Computed values

Crystal, Symmetry, Case, Method, Calculated band-gap energy [eV]
monoclinic PbSn4S5, C2/m, -, GAM, 0.00
orthorhombic Sn2Pb3Si3, Amm2, "(001) biaxial strain, ε_∥ = +1.5%, ε_⊥ = 0", HSE06, 0.00
LiAg4, Immm, -, HSE12, 0.00
rhombohedral Ag3AsS3Te, R3m, -, r2SCAN, 0.80